First-principles data

| crystal | space group | case | theory | remark | result |
|---|---|---|---|---|---|
| CrPtPdNi | F222 | neutral Ni-on-Pt antisite, 32-atom cell | rMS-RPBEl | doubtful | density of states N(E) averaged over approximately EF ± 0.4 eV 0.966 states/eV per atom; total magnetization of the cell 0.001 μB; largest local magnetic moment (spin contribution) 2.868 μB |
| Zr₂MoB₆ | P6/mmm, no. 191 | Hf_{Zr}, 1 in 12 | HISS | - | density of states N(E) averaged over approximately EF ± 0.4 eV 0.212 states/eV per atom |
| Ni₃AgIn₂ | P-6m2, no. 187 | - | BEEF-vdW | - | density of states N(E) averaged over approximately EF ± 0.4 eV 0.722 states/eV per atom |
| Yb3Si5 | P31m | - | mBEEF | - | density of states N(E) averaged over approximately EF ± 0.4 eV 0.338 states/eV per atom |
| TiPdNi₄ | F-43m, no. 216 | neutral Ti_{Pd}, 24-atom cell | DFT-LDA | - | density of states N(E) averaged over approximately EF ± 0.4 eV 0.980 states/eV per atom |
| δ-Pd2Al3 | P-3m1 | Cu substituting for Pd, 1 in 18 | r2SCAN+rVV10 | - | density of states N(E) averaged over approximately EF ± 0.4 eV 0.220 states/eV per atom |
| Sc₅Se₄S | I4/m, no. 87 | - | DFT-LDA | - | density of states N(E) averaged over approximately EF ± 0.4 eV 0.532 states/eV per atom |
| Zr₄Co₇Ge₆ | Im-3m, no. 229 | - | MS2 | - | density of states N(E) averaged over approximately EF ± 0.4 eV 0.578 states/eV per atom |